Y3Co6Al2 intermetallic (Im-3m, cubic) by GGA-PBE => lattice parameter a 8.892 Å
Pt2NCl (P-4m2, tetragonal), biaxial ε_∥ = +0.8%, (001) plane by GGA-PBEsol => lattice parameter a 3.062 Å, lattice constant c 6.457 Å, theoretical density 12.06 g/cm3, mean distance to the closest neighbouring atom 2.122 Å, shortest bond length from N to its first coordination sphere 2.009 Å, longest N bond length in the first coordination shell 2.009 Å
Hf4WSi5 (hafnium tungsten silicide) (R-3m, rhombohedral) by r²SCAN => lattice parameter a 3.730 Å, lattice constant c 45.59 Å, theoretical density 9.413 g/cm3, mean distance to the closest neighbouring atom 2.621 Å, shortest bond length from Hf to its first coordination sphere 2.667 Å, longest Hf bond length in the first coordination shell 2.674 Å
Ga2B3N3P2 (Cm, monoclinic), external pressure of 5 GPa by GGA-PBE => lattice parameter a 9.798 Å, cell length b 3.083 Å, lattice constant c 7.539 Å, theoretical density 4.491 g/cm3, mean distance to the closest neighbouring atom 1.718 Å, shortest bond length from N to its first coordination sphere 1.514 Å
monoclinic InGaO3 (C2/m, monoclinic), biaxial ε_∥ = +3%, (001) plane by GGA-PBEsol => lattice parameter a 13.39 Å, cell length b 3.330 Å, lattice constant c 5.920 Å, theoretical density 5.993 g/cm3, mean distance to the closest neighbouring atom 1.915 Å, shortest bond length from O to its first coordination sphere 1.833 Å
BiVC2 (bismuth vanadium carbide) (P63mc, hexagonal), biaxial ε_∥ = -2.4%, (0001) plane by PBE+D3(BJ) => lattice parameter a 3.268 Å, lattice constant c 13.85 Å, theoretical density 7.361 g/cm3, mean distance to the closest neighbouring atom 2.003 Å, shortest bond length from C to its first coordination sphere 1.909 Å, longest C bond length in the first coordination shell 1.932 Å
In5P3As2 (Cm, monoclinic), [010] axis strained uniaxially by +2.4% by r²SCAN => lattice parameter a 14.01 Å, cell length b 4.336 Å, lattice constant c 10.32 Å, theoretical density 5.009 g/cm3, mean distance to the closest neighbouring atom 2.577 Å, shortest bond length from As to its first coordination sphere 2.636 Å
ZrNbCN (R3m, rhombohedral) by GGA-PBEsol => lattice parameter a 3.185 Å, lattice constant c 15.67 Å, theoretical density 7.604 g/cm3, mean distance to the closest neighbouring atom 2.233 Å
GeSi3O8 (P-4m2, tetragonal), external pressure of 9 GPa by GGA-PBE => lattice parameter a 5.251 Å, lattice constant c 7.477 Å, theoretical density 2.294 g/cm3, mean distance to the closest neighbouring atom 1.594 Å, shortest bond length from Ge to its first coordination sphere 1.687 Å, longest Ge bond length in the first coordination shell 1.687 Å
Al2B4N5P (P3m1, trigonal) by PBE+D3(BJ) => lattice parameter a 2.650 Å, lattice constant c 18.38 Å, theoretical density 2.945 g/cm3, mean distance to the closest neighbouring atom 1.706 Å
TiNi15Al4 intermetallic (P4/mmm, tetragonal), biaxial ε_∥ = +0.75%, (110) plane by GGA-PBEsol => lattice parameter a 3.535 Å, lattice constant c 17.69 Å, theoretical density 7.782 g/cm3, mean distance to the closest neighbouring atom 2.484 Å, shortest bond length from Al to its first coordination sphere 2.484 Å, longest Al bond length in the first coordination shell 2.516 Å
YSc4N5 (I4/m) by GGA-PBEsol => lattice parameter a 7.197 Å, lattice constant c 4.570 Å, theoretical density 4.752 g/cm3, mean distance to the closest neighbouring atom 2.215 Å